First-principles data

Calculations on orthorhombic BaCu2Se2(101) with a cubic GeTe(111) overlayer with r2SCAN+rVV10 yield a separation work of 0.700 J m⁻², a minimum atom–atom distance between film and substrate of 2.35 Å and an interface dipole potential of 0.338 eV. With r2SCAN+rVV10, we obtain for rhombohedral InBO3(10-11) with a hexagonal Re(0001) overlayer (remark: this method failed a lab check: work of separation) a separation work of 1.46 J m⁻².